Relaxed structures from a DFT study of interstitial Ni at the P core of the Lomer edge dislocation in GaP (F-43m)

They can include metastable forms and reference structures, such as a clean host or a free molecule. Learned potentials proposed many of the starting structures, and made any amorphous part.

The defect in the dipole's cell (Ga280NiP280), relaxed in r2SCAN:
561
Lattice="19.1433 -19.3605 -1.9294 19.1434 19.3605 1.9258 0 0 15.4207" pbc="T T T"
Ga 19.18 -17.297 0.002
P 17.371 -15.87 -0.005
P 21.192 -15.92 0.001
Ga 19.655 -11.776 -0.002
Ga 23.489 -11.814 0.002
Ga 15.906 -11.675 -0.004
Ga 12.145 -11.512 -0.006
P 25.486 -10.469 0.007
P 21.591 -10.394 0
P 10.207 -10.259 -0.003
P 14.076 -10.265 -0.004
P 17.818 -10.342 -0.002
Ga 8.296 -6.419 -0.001
Ga 12.118 -6.419 -0.002
Ga 15.867 -6.316 -0.002
Ga 19.583 -6.229 -0.001
Ga 23.432 -6.221 0.003
Ga 27.34 -6.163 0.036
Ga 31.311 -6.108 -0.016
P 10.207 -5.164 -0.001
P 6.462 -5.028 0
P 13.953 -5.028 -0.001
P 17.651 -4.845 -0.001
P 21.456 -4.834 0
P 25.332 -4.784 0.005
P 33.361 -4.762 -0.007
P 29.281 -4.696 0.039
Ga 9 -1.193 0
Ga 11.42 -1.193 0.001
Ga 5.335 -0.793 0.002
Ga 15.087 -0.794 0.001
Ga 1.486 -0.713 0.004
Ga 18.939 -0.718 0.001
Ga 22.818 -0.674 0.003
Ga 35.902 -0.652 0.004
Ga 26.759 -0.57 0.016
Ga 31.93 -0.613 -0.023
P 18.792 -18.648 1.925
Ga 21.398 -14.555 1.928
Ga 17.584 -14.51 1.922
P 23.406 -13.207 1.93
P 19.544 -13.143 1.925
P 15.835 -13 1.922
Ga 10.207 -8.969 1.925
Ga 14.066 -8.973 1.924
Ga 17.819 -9.003 1.925
Ga 21.592 -9.005 1.928
Ga 25.471 -9.044 1.939
P 8.273 -7.709 1.926
P 12.14 -7.709 1.926
P 15.944 -7.63 1.926
P 19.685 -7.597 1.927
P 23.523 -7.623 1.931
Ga 10.208 -3.884 1.927
Ga 6.579 -3.719 1.927
Ga 13.837 -3.72 1.927
Ga 17.46 -3.488 1.927
Ga 21.276 -3.458 1.928
Ga 25.208 -3.38 1.93
Ga 33.485 -3.378 1.927
Ga 29.326 -3.233 1.935
P 8.453 -2.431 1.927
P 11.964 -2.432 1.928
P 4.922 -2.131 1.929
P 15.494 -2.131 1.928
P 19.279 -2.068 1.928
P 23.134 -2.037 1.929
P 35.564 -2.031 1.921
P 27.136 -1.933 1.931
P 31.542 -1.948 1.912
Ga 7.863 1.829 1.93
Ga 12.556 1.829 1.93
Ga 3.893 2.011 1.931
Ga 16.527 2.01 1.929
Ga 20.385 2.057 1.928
Ga 24.168 2.119 1.929
Ga 34.534 2.114 1.912
Ga 27.704 2.564 1.916
Ga 31.005 2.558 1.911
P 10.21 2.982 1.932
P 5.995 3.328 1.931
P 14.425 3.328 1.931
P 18.371 3.438 1.929
P 22.188 3.491 1.928
P 25.76 3.762 1.922
P 32.945 3.762 1.918
P 29.356 4.108 1.916
Ga 8.266 7.406 1.936
Ga 12.147 7.408 1.936
Ga 16.067 7.55 1.933
Ga 19.901 7.588 1.927
Ga 23.65 7.686 1.924
Ga 27.412 7.849 1.922
P 10.205 8.87 1.942
P 14.067 8.895 1.939
P 17.964 8.971 1.929
P 21.738 9.02 1.926
P 25.481 9.095 1.924
Ga 23.69 13.046 1.926
Ga 19.97 13.135 1.929
Ga 16.111 13.152 1.937
P 18.098 14.532 1.927
P 21.906 14.517 1.926
P 27.399 -7.592 1.952
P 17.368 -15.87 3.847
Ga 15.906 -11.675 3.85
Ga 12.144 -11.513 3.849
Ga 35.874 -0.671 3.849
Ga 31.919 -0.583 3.835
P 34.046 0.782 3.84
P 28.23 1.287 3.847
P 30.471 1.287 3.845
Ga 25.66 5.087 3.849
Ga 33.042 5.086 3.844
Ga 29.352 5.358 3.843
P 27.419 6.564 3.848
P 31.283 6.566 3.846
Ga 19.173 -17.302 3.851
P 21.187 -15.923 3.853
Ga 19.656 -11.775 3.851
Ga 23.49 -11.813 3.858
P 25.487 -10.469 3.864
P 21.592 -10.394 3.854
P 10.206 -10.26 3.852
P 14.075 -10.266 3.851
P 17.818 -10.342 3.852
Ga 8.296 -6.418 3.854
Ga 12.118 -6.418 3.853
Ga 15.869 -6.315 3.854
Ga 19.588 -6.227 3.854
Ga 23.444 -6.216 3.856
Ga 27.372 -6.134 3.864
Ga 31.323 -6.127 3.857
P 10.207 -5.164 3.854
P 6.461 -5.027 3.855
P 13.954 -5.028 3.855
P 17.654 -4.845 3.854
P 21.464 -4.833 3.855
P 25.348 -4.777 3.857
P 33.349 -4.773 3.857
P 29.345 -4.663 3.859
Ga 8.998 -1.192 3.855
Ga 11.419 -1.193 3.856
Ga 5.327 -0.794 3.857
Ga 15.088 -0.794 3.856
Ga 1.473 -0.716 3.856
Ga 18.941 -0.718 3.856
Ga 22.824 -0.673 3.856
Ga 26.773 -0.576 3.856
P 7.428 0.512 3.857
P 12.988 0.512 3.857
P 3.523 0.664 3.857
P 16.892 0.663 3.856
P 20.765 0.71 3.856
P 24.649 0.783 3.854
Ga 10.209 4.447 3.86
Ga 6.153 4.71 3.86
Ga 14.264 4.71 3.859
Ga 18.161 4.805 3.858
Ga 21.972 4.852 3.854
P 8.248 5.964 3.863
P 12.168 5.965 3.863
P 16.152 6.155 3.861
P 20.013 6.22 3.855
P 23.722 6.361 3.852
Ga 10.209 10.324 3.864
Ga 14.071 10.339 3.86
Ga 17.962 10.359 3.858
Ga 21.737 10.359 3.854
Ga 25.491 10.388 3.852
P 16.03 11.744 3.861
P 23.613 11.731 3.854
P 12.138 11.806 3.852
P 19.871 11.766 3.856
Ga 18.278 15.908 3.854
Ga 22.097 15.874 3.854
P 20.279 17.295 3.854
P 18.797 -18.645 5.779
Ga 21.399 -14.557 5.78
Ga 17.59 -14.505 5.771
P 23.406 -13.209 5.783
P 19.547 -13.141 5.777
P 15.837 -12.999 5.777
Ga 10.207 -8.969 5.78
Ga 14.066 -8.973 5.779
Ga 17.821 -9.003 5.78
Ga 21.595 -9.004 5.782
Ga 25.481 -9.031 5.786
P 8.273 -7.709 5.782
P 12.14 -7.709 5.781
P 15.945 -7.631 5.781
P 19.687 -7.596 5.781
P 23.527 -7.619 5.783
P 27.414 -7.569 5.791
Ga 10.208 -3.884 5.782
Ga 6.578 -3.719 5.782
Ga 13.837 -3.72 5.782
Ga 17.462 -3.487 5.782
Ga 21.28 -3.457 5.782
Ga 25.218 -3.375 5.782
Ga 33.481 -3.37 5.781
Ga 29.35 -3.225 5.775
P 8.452 -2.431 5.783
P 11.964 -2.432 5.783
P 4.92 -2.131 5.784
P 15.495 -2.132 5.783
P 19.281 -2.069 5.783
P 23.139 -2.037 5.782
P 35.561 -2.032 5.778
P 27.145 -1.929 5.78
P 31.551 -1.928 5.767
Ga 7.861 1.828 5.785
Ga 12.556 1.829 5.785
Ga 3.889 2.009 5.785
Ga 16.527 2.01 5.784
Ga 20.385 2.057 5.783
Ga 24.167 2.12 5.779
Ga 34.53 2.117 5.768
Ga 27.701 2.57 5.774
Ga 31.002 2.571 5.772
P 10.209 2.981 5.787
P 5.992 3.326 5.786
P 14.425 3.327 5.786
P 18.372 3.438 5.785
P 22.187 3.492 5.782
P 25.757 3.766 5.778
P 32.944 3.767 5.773
P 29.351 4.116 5.773
Ga 8.27 7.412 5.789
Ga 12.148 7.414 5.789
Ga 16.064 7.555 5.786
Ga 19.902 7.587 5.784
Ga 23.651 7.685 5.78
Ga 27.413 7.847 5.777
P 10.209 8.881 5.792
P 14.065 8.906 5.788
P 17.965 8.97 5.786
P 21.739 9.019 5.782
P 25.482 9.093 5.779
Ga 23.688 13.047 5.781
Ga 19.968 13.136 5.783
Ga 16.111 13.15 5.787
P 18.092 14.532 5.782
P 21.903 14.517 5.782
Ga 19.185 -17.297 7.704
P 17.384 -15.858 7.698
P 21.195 -15.92 7.708
Ga 19.656 -11.776 7.707
Ga 23.49 -11.814 7.709
Ga 15.907 -11.676 7.706
Ga 12.145 -11.513 7.706
P 25.488 -10.468 7.709
P 21.592 -10.394 7.708
P 10.207 -10.26 7.708
P 14.076 -10.266 7.707
P 17.819 -10.342 7.707
Ga 8.296 -6.418 7.709
Ga 12.118 -6.419 7.708
Ga 15.869 -6.315 7.708
Ga 19.588 -6.227 7.709
Ga 23.445 -6.215 7.71
Ga 27.376 -6.126 7.715
Ga 31.324 -6.111 7.715
P 10.207 -5.164 7.71
P 6.461 -5.028 7.71
P 13.954 -5.029 7.709
P 17.654 -4.845 7.709
P 21.464 -4.833 7.71
P 25.349 -4.776 7.71
P 33.351 -4.764 7.713
P 29.347 -4.649 7.702
Ga 8.998 -1.193 7.71
Ga 11.419 -1.193 7.71
Ga 5.328 -0.794 7.712
Ga 15.088 -0.794 7.71
Ga 1.474 -0.716 7.711
Ga 18.941 -0.718 7.71
Ga 22.824 -0.673 7.709
Ga 35.88 -0.663 7.702
Ga 26.766 -0.567 7.698
Ga 31.926 -0.574 7.694
P 7.429 0.512 7.712
P 12.988 0.512 7.712
P 3.525 0.664 7.712
P 16.892 0.663 7.711
P 20.766 0.71 7.71
P 24.646 0.787 7.705
P 34.054 0.791 7.696
P 28.232 1.29 7.702
P 30.473 1.293 7.7
Ga 10.21 4.448 7.714
Ga 6.155 4.711 7.713
Ga 14.264 4.712 7.714
Ga 18.16 4.806 7.712
Ga 21.972 4.851 7.71
Ga 25.66 5.086 7.707
Ga 33.042 5.09 7.7
Ga 29.351 5.361 7.703
P 8.251 5.967 7.715
P 12.169 5.968 7.716
P 16.15 6.159 7.714
P 20.013 6.22 7.712
P 23.723 6.36 7.708
P 27.418 6.566 7.705
P 31.283 6.567 7.703
Ga 10.209 10.327 7.719
Ga 14.074 10.337 7.717
Ga 17.96 10.361 7.713
Ga 21.736 10.36 7.709
Ga 25.491 10.387 7.707
P 16.029 11.748 7.716
P 23.613 11.731 7.708
P 12.141 11.801 7.72
P 19.87 11.767 7.71
Ga 18.275 15.908 7.71
Ga 22.095 15.874 7.709
P 20.277 17.294 7.71
P 18.818 -18.638 9.632
Ga 21.401 -14.555 9.636
Ga 17.589 -14.507 9.633
P 23.409 -13.206 9.637
P 19.548 -13.141 9.635
P 15.838 -12.999 9.634
Ga 10.207 -8.969 9.635
Ga 14.066 -8.973 9.634
Ga 17.82 -9.003 9.635
Ga 21.592 -9.006 9.636
Ga 25.473 -9.041 9.634
Ga 29.35 -9.032 9.648
P 8.273 -7.709 9.636
P 12.14 -7.709 9.635
P 15.945 -7.631 9.636
P 19.685 -7.597 9.636
P 23.523 -7.622 9.636
P 27.402 -7.583 9.632
Ga 10.208 -3.884 9.637
Ga 6.58 -3.72 9.638
Ga 13.837 -3.721 9.637
Ga 17.461 -3.488 9.637
Ga 21.277 -3.458 9.637
Ga 25.212 -3.379 9.636
Ga 33.487 -3.349 9.631
Ga 29.323 -3.195 9.614
P 8.453 -2.431 9.638
P 11.964 -2.432 9.638
P 4.922 -2.131 9.639
P 15.494 -2.132 9.638
P 19.279 -2.069 9.637
P 23.136 -2.038 9.637
P 35.573 -2.02 9.631
P 27.128 -1.919 9.622
P 31.557 -1.912 9.626
Ga 7.865 1.829 9.639
Ga 12.556 1.829 9.639
Ga 3.895 2.011 9.638
Ga 16.528 2.01 9.639
Ga 20.386 2.057 9.637
Ga 24.17 2.118 9.635
Ga 34.554 2.137 9.612
Ga 27.707 2.565 9.634
Ga 31.006 2.571 9.631
P 10.211 2.982 9.641
P 5.997 3.328 9.639
P 14.425 3.328 9.64
P 18.372 3.438 9.639
P 22.19 3.49 9.637
P 25.762 3.762 9.635
P 32.949 3.769 9.627
P 29.354 4.115 9.631
Ga 8.271 7.413 9.643
Ga 12.148 7.414 9.644
Ga 16.064 7.556 9.642
Ga 19.9 7.588 9.64
Ga 23.65 7.686 9.636
Ga 27.413 7.847 9.634
P 10.21 8.883 9.647
P 14.064 8.906 9.645
P 17.963 8.973 9.643
P 21.738 9.02 9.637
P 25.481 9.094 9.635
Ga 23.688 13.047 9.636
Ga 19.967 13.137 9.638
Ga 16.109 13.155 9.642
P 18.092 14.533 9.639
P 21.903 14.517 9.637
P 29.254 -4.674 11.494
Ga 26.768 -0.57 11.546
Ga 32.012 -0.54 11.531
P 34.1 0.818 11.537
Ga 19.184 -17.297 11.565
P 17.378 -15.865 11.562
P 21.195 -15.92 11.564
Ga 19.656 -11.776 11.563
Ga 23.49 -11.812 11.566
Ga 15.907 -11.676 11.562
Ga 12.146 -11.512 11.561
P 25.488 -10.466 11.566
P 21.591 -10.394 11.564
P 10.207 -10.26 11.563
P 14.076 -10.266 11.562
P 17.819 -10.342 11.563
Ga 8.295 -6.418 11.564
Ga 12.118 -6.419 11.563
Ga 15.867 -6.316 11.563
Ga 19.583 -6.229 11.564
Ga 23.433 -6.22 11.563
Ga 27.33 -6.19 11.578
Ga 31.296 -6.158 11.604
P 10.207 -5.164 11.565
P 6.46 -5.028 11.565
P 13.953 -5.028 11.564
P 17.652 -4.845 11.564
P 21.457 -4.834 11.565
P 25.337 -4.784 11.564
P 33.337 -4.7 11.59
Ga 9.001 -1.193 11.565
Ga 11.421 -1.194 11.565
Ga 5.336 -0.793 11.566
Ga 15.087 -0.794 11.565
Ga 1.491 -0.713 11.564
Ga 18.94 -0.718 11.565
Ga 22.821 -0.674 11.562
Ga 35.912 -0.652 11.551
P 7.434 0.514 11.567
P 12.989 0.513 11.567
P 3.535 0.667 11.566
P 16.892 0.663 11.566
P 20.765 0.71 11.565
P 24.647 0.783 11.563
P 28.244 1.278 11.559
P 30.489 1.285 11.555
Ga 10.21 4.448 11.569
Ga 6.155 4.711 11.567
Ga 14.264 4.711 11.568
Ga 18.161 4.805 11.567
Ga 21.973 4.851 11.565
Ga 25.661 5.086 11.562
Ga 33.045 5.087 11.557
Ga 29.353 5.359 11.56
P 8.25 5.966 11.569
P 12.168 5.967 11.57
P 16.151 6.157 11.568
P 20.014 6.219 11.566
P 23.723 6.36 11.563
P 27.42 6.565 11.561
P 31.285 6.565 11.559
Ga 14.071 10.34 11.574
Ga 17.956 10.366 11.57
Ga 21.735 10.36 11.564
Ga 25.49 10.388 11.562
P 23.612 11.731 11.563
P 12.142 11.814 11.578
P 16.021 11.755 11.573
P 19.869 11.767 11.565
Ga 18.278 15.91 11.566
Ga 22.098 15.874 11.565
P 20.281 17.295 11.566
Ni 31.058 -3.804 12.432
P 31.716 -1.903 13.417
P 18.812 -18.639 13.496
Ga 21.4 -14.555 13.493
Ga 17.588 -14.508 13.49
P 23.408 -13.207 13.494
P 19.546 -13.142 13.491
P 15.837 -13 13.489
Ga 10.206 -8.968 13.49
Ga 14.066 -8.973 13.49
Ga 17.819 -9.003 13.491
Ga 21.592 -9.006 13.492
Ga 25.471 -9.043 13.499
P 8.273 -7.708 13.492
P 12.14 -7.708 13.491
P 15.944 -7.63 13.491
P 19.685 -7.597 13.492
P 23.522 -7.621 13.494
P 27.406 -7.589 13.517
Ga 10.211 -3.885 13.492
Ga 6.587 -3.721 13.493
Ga 13.837 -3.721 13.492
Ga 17.456 -3.488 13.492
Ga 21.264 -3.46 13.493
Ga 25.167 -3.392 13.495
Ga 29.05 -3.338 13.516
Ga 33.617 -3.315 13.525
P 8.458 -2.431 13.493
P 11.966 -2.431 13.493
P 4.936 -2.129 13.494
P 15.492 -2.131 13.493
P 19.273 -2.068 13.493
P 23.116 -2.037 13.493
P 35.661 -2.001 13.491
P 27.065 -1.922 13.496
Ga 7.865 1.829 13.495
Ga 12.556 1.829 13.495
Ga 3.896 2.012 13.495
Ga 16.528 2.01 13.494
Ga 20.386 2.056 13.493
Ga 24.172 2.117 13.492
Ga 34.545 2.124 13.486
Ga 27.708 2.562 13.484
Ga 31.008 2.564 13.483
P 10.211 2.982 13.496
P 5.997 3.328 13.495
P 14.425 3.327 13.496
P 18.372 3.438 13.494
P 22.19 3.489 13.492
P 25.763 3.761 13.488
P 32.949 3.765 13.485
P 29.356 4.11 13.487
Ga 8.267 7.41 13.497
Ga 12.147 7.411 13.498
Ga 16.065 7.553 13.496
Ga 19.901 7.588 13.494
Ga 23.65 7.686 13.491
Ga 27.413 7.848 13.488
P 10.206 8.877 13.499
P 14.065 8.902 13.498
P 17.963 8.972 13.495
P 21.738 9.02 13.492
P 25.481 9.095 13.49
Ga 23.686 13.047 13.49
Ga 19.961 13.137 13.491
Ga 16.089 13.157 13.507
P 18.084 14.536 13.496
P 21.901 14.517 13.493
P 7.433 0.514 15.423
P 12.988 0.513 15.423
P 3.532 0.666 15.423
P 16.891 0.664 15.422
P 20.763 0.71 15.421
P 24.643 0.784 15.422
P 34.057 0.781 15.406
P 28.235 1.278 15.41
P 30.48 1.268 15.405
Ga 10.209 4.447 15.425
Ga 6.154 4.71 15.424
Ga 14.264 4.711 15.424
Ga 18.161 4.805 15.422
Ga 21.973 4.851 15.42
Ga 25.661 5.085 15.415
Ga 33.043 5.087 15.413
Ga 29.352 5.36 15.413
P 8.249 5.966 15.426
P 12.168 5.966 15.426
P 16.151 6.157 15.424
P 20.014 6.219 15.421
P 23.723 6.36 15.417
P 27.419 6.565 15.415
P 31.284 6.566 15.414
Ga 10.202 10.305 15.436
Ga 14.076 10.321 15.433
Ga 17.958 10.363 15.421
Ga 21.734 10.361 15.419
Ga 25.49 10.389 15.417
P 16.02 11.747 15.429
P 23.611 11.732 15.418
P 12.136 11.768 15.444
P 19.868 11.768 15.42
Ga 18.329 15.908 15.422
Ga 22.118 15.874 15.42
P 20.312 17.3 15.42
